Simulation summary

According to r²SCAN+rVV10, the etch step (*O)2SiF2 + CF2(g) → (*O)SiF2-CF2-*O (CF2 inserting into the Si-O back bond) on (0001) face of alpha-quartz SiO2 bearing 9.7 fluorine atoms per square nanometer (supercell cross-section 1.44 nm²) has a transition-state shift in the cell's outward dipole moment, referenced to the surface before the step of 0.07 e Å and a μ_⊥(products adsorbed) − μ_⊥(initial surface) per cell, positive toward the vacuum of -0.04 e Å.
According to PBE0-D3(BJ)//ωB97X-D3(BJ), the gas-phase dissociative ionization e⁻ + GaCl3(PMe3) → GaCl2(PMe3) + Cl⁺ + 2 e⁻ (remark: not checked against measurements) has a thermochemical threshold at 0 K of 17.41 eV.
According to scalar-relativistic CCSD(T), an isolated neutral F–Bi atom pair (pair energy minus the sum of the isolated-atom energies, lowest state found) (remark: not checked against measurements) has an interaction potential at an internuclear distance of 0.8 Å of 236.6 eV.
According to r²SCAN+rVV10, Br2 adsorbed on Ir(111), with a quarter layer of O in fcc hollows (2×2) (coverage 0.98 per nm², intact) (remark: at best metastable, as a reacted form is lower in r2SCAN+rVV10) has a net atoms-in-molecules (Bader) charge on the adsorbate of -0.14 e and a ΔΦ of 0.25 eV.
At the PBE0-D3(BJ)//ωB97X-D3(BJ) level, the unimolecular decomposition of C3H6(g) to CH3CHCH(g) and H(g) (parent molecule: propene) (remark: not checked against measurements) shows a bond dissociation energy at 0 K of 4.59 eV.
At the HISS level, an O vacancy near the (0001)-oriented 4H-SiC/Al2O3 interface (depth 3.4 Å in a-Al2O3 from interface 1 with the Si face (0001) of 4H-SiC, site with 3 Al neighbours) (remark: one site in one model; a metastable level in HSE06; includes a wider rearrangement of the stack; not converged with the cell's size; the same calculation in HSE06 missed its lab check) shows a +1/0 trap level above the valence band edge of 4H-SiC of 1.34 eV.
According to r2SCAN, interstitial Ta in wurtzite AlN (P63mc) (remark: the guest may have taken a host atom's site) has a Ta–N nearest-neighbour bond length for charge +4 of 1.97 angstrom.
According to harmonic transition-state theory on r²SCAN+rVV10//rev-vdW-DF2, the step in which adsorbed CH2C(C)CH and adsorbed O react to give adsorbed CH2C(C)C and adsorbed OH on Ru(10-15) (remark: the same calculation in rev-vdW-DF2 missed its lab check on barriers) has a log10 of the forward reaction rate per site in s⁻¹ at unit coverages and 200 °C of -1.9, a log10 of the forward reaction rate per site in s⁻¹ at unit coverages and 300 °C of 0.8, a log10 of the forward reaction rate per site in s⁻¹ at unit coverages and 400 °C of 2.7 and a log10 of the site-normalized backward rate constant in s⁻¹ at unit coverages, 300 °C of 2.1.
According to ωB97X-D3(BJ), the gas-phase ligand exchange TaBr5 + Zn(C2H5)2 → Ta(C2H5)Br4 + Zn(C2H5)Br has a distance between the newly bonded Ta and C atoms in the first product of 2.14 angstrom, a first-product Mayer bond order for the newly created Ta–C bond of 1.08, a Ta Hirshfeld charge (first product) of 0.53 e, a length of the new zinc–bromine bond in the second reaction product of 2.24 angstrom, a Zn-Br Mayer BO (bond formed, product 2) of 1.04 and a Hirshfeld atomic charge of Zn in the second reaction product of 0.48 e.
According to ωB97M-V//r²SCAN+rVV10, aniline adsorbed on F-terminated amorphous Al2O3 (7.2 F nm⁻²) (simulation cell cross-section 1.11 nm²) (remark: not checked against measurements; includes a rearrangement of the surface; one patch of a glass that a learned potential made; the slab has a lower form) has an adsorption energy of the intact molecule, negative when bound of -2.11 eV.
At the r²SCAN ΔSCF level, an O atom (neighbours Zn at 1.92 Å (which has 4 O), In at 2.06 Å (6 O), In at 2.13 Å (6 O), In at 2.23 Å (5 O); 3.37 Å from the defect) at an O vacancy holding one H (charge -1; as H on metal; the missing O was bonded to 1 In and 2 Ga; nearest metals Ga at 1.9 Å, In at 2.0 Å, Ga at 2.7 Å, Zn at 3.1 Å and Zn at 3.3 Å) in amorphous phase of In-Ga-Zn-O with 2:1:1 cation stoichiometry (remark: not checked against measurements; a learned potential made the glass; it may ionize in a larger cell; metals trap two of the electrons, and in HSE06 such forms are almost never as stable as charge +1; without the cell's charged background, about 0.2 eV higher per unit of positive charge) shows a ΔBE(O 1s) relative to the O mean in the defect-free film of 0.10 eV.
At the HSE06 (relaxed in HSE06) level, interstitial hydrogen in amorphous indium gallium zinc oxide (In:Ga:Zn = 1:2:1) (mean across sites) (remark: a learned potential made the glass; not checked against measurements; only 14 of 32 sites gave a value; in r2SCAN it would probably ionise first at some sites; a larger cell would probably lower r2SCAN's barrier at some sites) shows a minimum barrier for a single hop converting M–H to hydroxyl, q = -1 of 1.19 eV.